r2SCAN+rVV10 run on amorphous As45Ge20Se35 (remark: a learned potential made the glass) finished: phonon heat capacity C_v(100 K) in the harmonic approximation = 0.220 J/(g K), phonon heat capacity C_v(150 K) in the harmonic approximation = 0.268 J/(g K), phonon heat capacity C_v(200 K) in the harmonic approximation = 0.291 J/(g K), phonon heat capacity C_v(250 K) in the harmonic approximation = 0.303 J/(g K), phonon heat capacity C_v(300 K) in the harmonic approximation = 0.311 J/(g K), phonon heat capacity C_v(400 K) in the harmonic approximation = 0.318 J/(g K)
r2SCAN+rVV10 run on amorphous Si₀.₈₄Sr₀.₁₆O₀.₃₄₉N₀.₉₉₄ (remark: a learned potential made the glass) finished: phonon heat capacity C_v(100 K) in the harmonic approximation = 0.195 J/(g K), phonon heat capacity C_v(150 K) in the harmonic approximation = 0.320 J/(g K), phonon heat capacity C_v(200 K) in the harmonic approximation = 0.432 J/(g K), phonon heat capacity C_v(250 K) in the harmonic approximation = 0.528 J/(g K), phonon heat capacity C_v(300 K) in the harmonic approximation = 0.609 J/(g K), phonon heat capacity C_v(400 K) in the harmonic approximation = 0.730 J/(g K)
r2SCAN+rVV10 run on amorphous 66.7SiO₂·30B₂O₃·3.3Al₂O₃ (remark: a learned potential made the glass; the cells have voids) finished: phonon heat capacity C_v(100 K) in the harmonic approximation = 0.293 J/(g K), phonon heat capacity C_v(150 K) in the harmonic approximation = 0.445 J/(g K), phonon heat capacity C_v(200 K) in the harmonic approximation = 0.577 J/(g K), phonon heat capacity C_v(250 K) in the harmonic approximation = 0.691 J/(g K), phonon heat capacity C_v(300 K) in the harmonic approximation = 0.791 J/(g K), phonon heat capacity C_v(400 K) in the harmonic approximation = 0.948 J/(g K)
r²SCAN run on amorphous Fe₆₁Ta₂₀Cr₁₉ (remark: a learned potential made the glass; some cells are partly ordered) finished: phonon heat capacity C_v(500 K) in the harmonic approximation = 0.303 J/(g K), phonon heat capacity C_v(600 K) in the harmonic approximation = 0.306 J/(g K)
r2SCAN+rVV10 run on amorphous SiO₁.₂₈₆N₀.₄₇₆ (remark: a learned potential made the glass) finished: phonon heat capacity C_v(100 K) in the harmonic approximation = 0.221 J/(g K), phonon heat capacity C_v(150 K) in the harmonic approximation = 0.373 J/(g K), phonon heat capacity C_v(200 K) in the harmonic approximation = 0.506 J/(g K), phonon heat capacity C_v(250 K) in the harmonic approximation = 0.620 J/(g K), phonon heat capacity C_v(300 K) in the harmonic approximation = 0.717 J/(g K), phonon heat capacity C_v(400 K) in the harmonic approximation = 0.865 J/(g K)
r2SCAN+rVV10 run on amorphous 54HfO₂·46TiO₂ (remark: a learned potential made the glass) finished: phonon heat capacity C_v(100 K) in the harmonic approximation = 0.144 J/(g K), phonon heat capacity C_v(150 K) in the harmonic approximation = 0.223 J/(g K), phonon heat capacity C_v(200 K) in the harmonic approximation = 0.286 J/(g K), phonon heat capacity C_v(250 K) in the harmonic approximation = 0.334 J/(g K), phonon heat capacity C_v(300 K) in the harmonic approximation = 0.369 J/(g K), phonon heat capacity C_v(400 K) in the harmonic approximation = 0.414 J/(g K)
r2SCAN+rVV10 run on amorphous 77.2SiO₂·16.9CaO·5.8Al₂O₃ (remark: a learned potential made the glass) finished: phonon heat capacity C_v(500 K) in the harmonic approximation = 0.951 J/(g K), phonon heat capacity C_v(600 K) in the harmonic approximation = 1.01 J/(g K)
r2SCAN+rVV10 run on amorphous 29.9Ga₂O₃·57.1SnO₂·13ZnO (remark: a learned potential made the glass) finished: phonon heat capacity C_v(100 K) in the harmonic approximation = 0.176 J/(g K), phonon heat capacity C_v(150 K) in the harmonic approximation = 0.264 J/(g K), phonon heat capacity C_v(200 K) in the harmonic approximation = 0.334 J/(g K), phonon heat capacity C_v(250 K) in the harmonic approximation = 0.386 J/(g K), phonon heat capacity C_v(300 K) in the harmonic approximation = 0.425 J/(g K), phonon heat capacity C_v(400 K) in the harmonic approximation = 0.475 J/(g K)